formula  symmetry  system  method  remark  result
Nb₂WSi₆  C222  Al_{Si} defect (next to 2 Nb, 9 Si and 3 W), Al doping level: 2.08%  HSE  -  density of states within about 0.4 eV of the Fermi level 0.230 states/eV per atom
Ti₆CSb  R-3  Pb_{Sb} defect, sublattice concentration 1/4  SG4  -  density of states within about 0.4 eV of the Fermi level 0.864 states/eV per atom
Ta₃W₅  Im-3m  Nb_{Ta} defect, sublattice concentration 1/12  GGA-PBEsol  -  density of states within about 0.4 eV of the Fermi level 0.527 states/eV per atom
ScPd₂In₇  I4/mmm  Cᵢ⁰ defect, cell size N_atoms = 30  GGA-PBEsol  -  density of states within about 0.4 eV of the Fermi level 0.355 states/eV per atom
Au₄In₃Sb  I4/mmm  Au_{Sb}⁰ defect, cell size N_atoms = 32  HSEsol  doubtful  density of states within about 0.4 eV of the Fermi level 0.329 states/eV per atom
Cu₂GeTe₃  Cm  Zn_{Ge} defect, sublattice concentration 1/5  HSE  -  density of states within about 0.4 eV of the Fermi level 0.229 states/eV per atom
Cd2InVAs4  I-4  -  GGA-PBEsol  -  density of states within about 0.4 eV of the Fermi level 0.295 states/eV per atom
TaNb₂WS₈  Pmm2  As_{S} defect (next to 1 Nb and 2 Ta), sublattice concentration 1/16  HISS+SOC  -  density of states within about 0.4 eV of the Fermi level 0.339 states/eV per atom
TaWS₃Se  P1  -  r²SCAN  -  density of states within about 0.4 eV of the Fermi level 0.413 states/eV per atom
ScIr₂NiB  P4/mmm  Ni_{Sc}⁰ defect, cell size N_atoms = 30  GGA-PBEsol  -  density of states within about 0.4 eV of the Fermi level 0.618 states/eV per atom; spin polarisation near the Fermi level -22.92 %; net spin moment of the cell 2.176 μB; largest spin moment on one atom 1.115 μB
Sc₁₀Sb₃Te₃  P-62m  -  GGA-PBEsol  -  density of states within about 0.4 eV of the Fermi level 0.791 states/eV per atom
AgSn₂Sb₃  Cc  Ag_{Sn}⁰ defect (site 2 of 2), cell size N_atoms = 36  HISS  -  density of states within about 0.4 eV of the Fermi level 0.221 states/eV per atom
Ti3MoSi4  Pmmm  W substituting for Mo, 1 in 4  HSE  -  density of states within about 0.4 eV of the Fermi level 0.400 states/eV per atom
LaIr₄B₄  P4₂/n  Va_{Ir}⁰ defect, cell size N_atoms = 36  HISS  -  density of states within about 0.4 eV of the Fermi level 0.228 states/eV per atom
Hf₈CN₅  P1  -  r²SCAN  -  density of states within about 0.4 eV of the Fermi level 0.449 states/eV per atom
V₃Pd₂  I4/mmm  Ti_{V} defect (13-fold site), sublattice concentration 1/15  r²SCAN  -  density of states within about 0.4 eV of the Fermi level 0.867 states/eV per atom
MnGaGe  P4/nmm  Zn substituting for Ga, 1 in 8  r²SCAN  -  density of states within about 0.4 eV of the Fermi level 0.443 states/eV per atom; spin polarisation near the Fermi level -20.34 %; net spin moment of the cell 25.43 μB; largest spin moment on one atom 3.401 μB
Y₂Mo₂O₇  I4₁/amd  -  GGA-PBEsol  -  density of states within about 0.4 eV of the Fermi level 0.310 states/eV per atom; spin polarisation near the Fermi level 81.55 %; largest spin moment on one atom 1.246 μB
B8 AlP  -  Pd_{Al} defect, sublattice concentration 1/24  HISS  -  density of states within about 0.4 eV of the Fermi level 0.079 states/eV per atom
RhAgP₂O₈  C2/m  Va_{P}⁰ defect, cell size N_atoms = 36  HSE  -  density of states within about 0.4 eV of the Fermi level 0.007 states/eV per atom; net spin moment of the cell 1 μB; largest spin moment on one atom 0.782 μB
LuPt2Si2  P4/nmm  Hf substituting for Lu, 1 in 8  LDA  -  density of states within about 0.4 eV of the Fermi level 0.446 states/eV per atom
BaMg₈Al₄  I4/mmm  Ca_{Mg} defect (10-fold site), sublattice concentration 1/32  MS-PBEl  -  density of states within about 0.4 eV of the Fermi level 0.397 states/eV per atom
CaRu₂Ga₅  C2/m  -  r2SCAN+D3(BJ)-ATM  -  density of states within about 0.4 eV of the Fermi level 0.427 states/eV per atom
HfNb₅C₄  P-1  Hf_{Nb}⁰ defect (site 1 of 3), cell size N_atoms = 30  GGA-PBEsol  doubtful: it relaxed to a cell whose proportions differ from the given one's by over 8%  density of states within about 0.4 eV of the Fermi level 0.446 states/eV per atom